Relaxed structures from a DFT study of the aqueous cleavage of the Zr-O bond of Zr(OH)3-OZr(OH)3 (a cluster model of ZrO2) by H2PO4⁻; 3 further explicit waters

They can include metastable forms and fragments. Learned potentials proposed many of the starting structures.

An intermediate (14 H, 14 O, 1 P and 2 Zr atoms, charge -1, singlet), relaxed in B3LYP-D4 in a continuum of water:
31
pbc="F F F"
O -0.003 0.092 3.801
Zr 0.573 -0.305 1.903
O 2.361 -1.098 2.42
O -0.464 -2.073 1.673
O 0.814 -0.507 -0.274
Zr -0.448 -0.859 -2.022
O -2.153 -0.042 -0.648
O -1.972 -1.369 -3.209
O 1.001 -1.63 -3.155
O -0.116 1.144 -2.377
P 0.553 2.416 -1.725
O -0.488 2.917 -0.61
O 1.828 1.967 -1.009
O 0.706 3.518 -2.728
O 1.878 1.603 1.573
O -0.789 -2.705 -0.777
O -0.906 1.135 1.279
H -1.773 0.419 0.171
H 3.243 -0.719 2.521
H -1.035 -2.442 2.361
H -2.787 -0.701 -0.328
H -2.933 -1.419 -3.131
H 1.965 -1.594 -3.087
H -0.789 0.578 4.085
H 1.887 1.863 0.595
H 2.808 1.512 1.832
H 1.412 0.226 -0.556
H -0.714 -2.54 0.233
H -1.611 -3.196 -0.932
H -0.631 2.249 0.138
H -1.418 1.559 1.983

An intermediate (14 H, 14 O, 1 P and 2 Zr atoms, charge -1, singlet), relaxed in B3LYP-D4 in a continuum of water:
31
pbc="F F F"
O -1.291 -2.016 -1.673
Zr 0.001 -2.084 -0.146
O 1.532 -1.082 -1.125
O 0.691 -3.957 -0.301
O -0.735 0.269 0.155
Zr 0.636 2.182 0.439
O -0.683 2.587 1.884
O 2.116 0.93 1.033
O 1.573 3.919 0.507
O 0.312 2.215 -1.578
P -0.34 1.432 -2.781
O 0.758 0.339 -3.191
O -0.566 2.318 -3.965
O -1.571 0.709 -2.23
O -1.358 -2.466 1.386
O -2.399 -0.143 2.155
O 1.283 -1.447 1.668
H 2.07 -0.432 -0.643
H 1.053 -0.242 -2.412
H 1.452 -4.236 -0.83
H -1.364 1.969 2.196
H 2.989 1.241 1.316
H 2.028 4.512 -0.105
H -1.501 -1.141 -2.066
H -1.05 -2.906 2.192
H -2.134 -1.091 1.966
H -1.216 0.442 -0.73
H -3.344 -0.088 1.946
H -1.437 0.229 0.869
H 1.671 -0.527 1.542
H 0.823 -1.438 2.522

An intermediate (14 H, 14 O, 1 P and 2 Zr atoms, charge -1, singlet), relaxed in B3LYP-D4 in a continuum of water:
31
pbc="F F F"
O -1.378 -2.39 -1.573
Zr -0.375 -2.197 0.156
O 1.337 -1.32 -0.798
O 0.454 -3.999 0.37
O -1.11 0.101 0.04
Zr 0.137 2.167 0.45
O 1.167 3.848 0.706
O 2.028 0.912 0.211
O -1.704 2.93 0.679
O 0.18 2.02 -1.623
P -0.252 1.128 -2.837
O 0.932 0.057 -3.021
O -0.345 1.909 -4.111
O -1.518 0.368 -2.42
O -1.944 -2.36 1.429
O 0.247 1.263 2.32
O 0.633 -1.297 2.037
H 2.09 -1.917 -0.926
H 1.086 -0.508 -2.201
H 0.334 -4.66 1.065
H 1.451 4.302 1.511
H 1.823 -0.013 -0.181
H -2.559 2.482 0.629
H -1.51 -1.59 -2.119
H -1.997 -2.092 2.356
H -0.462 1.453 2.952
H -1.419 0.21 -0.953
H 0.472 -0.304 2.189
H -1.91 0.144 0.59
H 2.517 0.757 1.034
H 1.597 -1.403 2.041

The products' complex (14 H, 14 O, 1 P and 2 Zr atoms, charge -1, singlet), relaxed in B3LYP-D4 in a continuum of water:
31
pbc="F F F"
O -2.546 -3.135 -0.473
Zr -0.949 -2.569 0.61
O 0.252 -1.733 -1.1
O 0.162 -4.213 0.293
O -1.865 -0.535 0.471
Zr 0.696 2.117 0.184
O -0.596 1.508 1.641
O 1.995 0.621 0.79
O 1.245 3.872 0.977
O -0.87 2.78 -1.107
P -0.961 1.539 -2.096
O 0.32 0.775 -1.527
O -0.803 1.945 -3.537
O -2.204 0.703 -1.802
O -1.608 -2.979 2.458
O 2.322 2.775 -1.379
O 0.688 -1.436 1.727
H 0.292 -0.728 -1.284
H 1.13 -2.1 -1.28
H 0.735 -4.441 -0.452
H -1.242 2.125 2.013
H 2.648 0.266 0.169
H 1.691 4.65 0.617
H -3.314 -2.588 -0.686
H -1.208 -2.801 3.319
H 2.62 2.123 -2.034
H -2.051 -0.108 -0.432
H 3.112 3.261 -1.092
H -1.421 0.19 0.997
H 0.532 -1.244 2.663
H 1.199 -0.642 1.351

The products' complex (14 H, 14 O, 1 P and 2 Zr atoms, charge -1, singlet), relaxed in B3LYP-D4 in a continuum of water:
31
pbc="F F F"
O -3.925 2.285 -0.233
Zr -2.305 1.703 0.788
O -1.11 2.678 -0.931
O -0.15 1.32 1.401
O -2.138 3.267 2.033
Zr 1.463 -2.13 0.082
O 2.238 -2.177 1.941
O -0.518 -2.104 0.608
O 1.554 -4.023 -0.578
O 1.463 0.043 -0.159
P 1.375 0.097 -1.753
O 1.369 -1.459 -1.999
O 2.559 0.795 -2.364
O 0.024 0.703 -2.164
O -3.139 0.388 2.047
O -1.819 -0.098 -0.455
O 3.791 -1.988 -0.42
H -0.575 2.007 -1.471
H -1.64 3.183 -1.567
H 0.488 0.836 0.779
H 3.131 -1.985 2.257
H -1.034 -2.922 0.656
H -1.396 -0.89 0.003
H -3.999 2.851 -1.014
H -3.277 -0.56 1.912
H 1.502 -4.385 -1.472
H 0.335 2.074 1.768
H -1.184 0.115 -1.203
H -1.424 3.501 2.642
H 4.321 -1.438 0.181
H 4.018 -1.688 -1.315

The reactants' complex (14 H, 14 O, 1 P and 2 Zr atoms, charge -1, singlet), relaxed in B3LYP-D4 in a continuum of water:
31
pbc="F F F"
O -0.205 3.593 -0.331
Zr 0.228 1.66 -0.063
O -0.643 1.345 -2.159
O 2.105 1.547 -0.873
O -0.065 -0.437 -0.037
Zr -1.593 -1.929 -0.472
O -3.011 -3.242 -0.881
O -2.642 -0.932 1
O -1.557 -1.063 -2.343
O 2.145 -1.747 0.539
P 3.233 -1.043 1.327
O 4.343 -1.886 1.868
O 2.568 -0.262 2.56
O 3.873 0.102 0.408
O 0.934 1.671 1.847
O -1.962 1.538 0.601
O -0.192 -3.284 0.029
H -0.993 4.117 -0.521
H -1.255 2.005 -2.518
H -1.048 0.428 -2.323
H -3.743 -3.831 -1.089
H -3.578 -1.145 1.13
H -2.229 -1.291 -3.002
H 3.195 0.652 -0.106
H 1.924 0.469 2.298
H 1.042 2.461 2.396
H 0.804 -0.887 0.183
H -2.318 0.623 0.847
H -2.318 2.186 1.227
H 2.263 1.54 -1.828
H 0.694 -2.958 0.286

The reactants' complex (14 H, 14 O, 1 P and 2 Zr atoms, charge -1, singlet), relaxed in B3LYP-D4 in a continuum of water:
31
pbc="F F F"
O -0.17 3.536 -0.745
Zr 0.217 1.655 -0.187
O -0.92 1.148 -2.105
O 2.052 1.363 -1.02
O -0.082 -0.428 0.055
Zr -1.57 -1.971 -0.335
O -2.764 -0.769 0.839
O -2.956 -3.325 -0.718
O -1.293 -1.402 -2.301
O 1.805 -1.551 1.508
P 3.174 -0.898 1.547
O 4.299 -1.694 2.127
O 3.062 0.479 2.357
O 3.597 -0.47 0.06
O 0.987 1.934 1.69
O -1.875 1.66 0.756
O -0.265 -3.236 0.531
H -0.813 3.984 -1.309
H -1.068 0.17 -2.319
H -0.73 1.622 -2.928
H -3.713 -0.946 0.911
H -3.673 -3.933 -0.922
H -1.907 -1.736 -2.972
H 2.996 0.218 -0.369
H 2.252 1.038 2.119
H 0.432 2.145 2.454
H 0.659 -0.804 0.618
H -2.537 2.282 0.419
H -2.316 0.746 0.813
H 2.564 2.043 -1.481
H 0.556 -2.859 0.907

An intermediate (14 H, 14 O, 1 P and 2 Zr atoms, charge -1, singlet), relaxed in B3LYP-D4 in a continuum of water:
31
pbc="F F F"
O -0.79 -2.557 -3.335
Zr -1.525 -1.789 -1.622
O -2.96 -0.305 -1.432
O -0.356 0.097 -2.309
O -0.33 -1.844 -0.06
Zr 0.62 -0.595 1.142
O 2.386 -0.681 0.091
O 1.851 0.863 2.52
O 0.795 -1.804 2.737
O 0.091 1.313 0.069
P -1.142 1.694 0.953
O -1.164 0.471 1.914
O -2.445 1.713 0.058
O -1.043 3.035 1.62
O 1.469 3.496 2.427
O 2.204 -0.695 -2.582
O -2.787 -3.301 -1.253
H -0.144 -2.127 -3.912
H -3.861 -0.593 -1.226
H -0.238 0.686 -1.521
H 3.152 -0.159 0.368
H 1.762 1.86 2.473
H 0.983 -1.593 3.661
H 1.953 3.924 1.705
H -2.628 0.885 -0.521
H 0.526 3.428 2.109
H 0.575 -0.178 -2.537
H 2.327 -0.733 -1.591
H 2.251 -1.617 -2.878
H 1.851 0.638 3.463
H -3.384 -3.529 -0.529

An intermediate (14 H, 14 O, 1 P and 2 Zr atoms, charge -1, singlet), relaxed in B3LYP-D4 in a continuum of water:
31
pbc="F F F"
O -1.383 -2.722 -3.026
Zr -1.196 -2.151 -1.069
O -2.846 -0.925 -0.799
O -0.323 -0.231 -2.16
O -0.399 -1.513 0.676
Zr 0.803 -0.13 1.35
O 2.289 -0.826 0.09
O 2.268 1.635 1.861
O 1.22 -0.814 3.196
O 0.139 1.405 -0.168
P -1.066 1.961 0.658
O -0.876 1.172 1.982
O -2.42 1.529 -0.044
O -1.089 3.454 0.803
O 1.373 4.146 1.701
O 1.054 -2.665 -1.35
O -1.874 -3.921 -0.371
H -0.91 -2.468 -3.829
H -3.538 -0.882 -1.475
H -0.931 0.151 -2.811
H 3.067 -0.332 -0.201
H 1.968 2.589 1.799
H 1.506 -0.339 3.988
H 1.829 4.649 1.009
H -2.54 0.548 -0.307
H 0.455 3.99 1.351
H -0.149 0.487 -1.486
H 1.382 -2.726 -2.26
H 1.632 -1.988 -0.875
H 2.769 1.558 2.686
H -2.213 -4.641 -0.921
